Q: What does GGA-PBE give for delta-Pd2Al3?
A: The D(E) averaged from about 0.2 eV below to about 0.2 eV above EF is 0.246 states/eV per atom.